crystal	space group	method	result
L10 NiPt	P4/mmm	DFT-r2SCAN	mean Bader charge (Ni) 0.43 e; mean Bader charge (Pt) -0.43 e
SrMnTi(PO4)3	No. 9	r2SCAN+U	mean Bader charge (Sr) 1.73 e; mean Bader charge (Mn) 1.99 e; mean Bader charge (Ti) 2.51 e; mean Bader charge (P) 3.90 e; mean Bader charge (O) -1.49 e